compound; method; remark; activation enthalpy at 298 K (one step, from separated reactants) [kJ/mol]
gas-phase reaction In(NEtMe)3 + H2O → In(NEtMe)2(OH) + HNEtMe; CCSD(T)//PBE0-D3(BJ); "not checked against measurements; the saddle lies below the separated products; the reactants first form a complex; the barrier from the reactants' complex may be much higher"; -48.7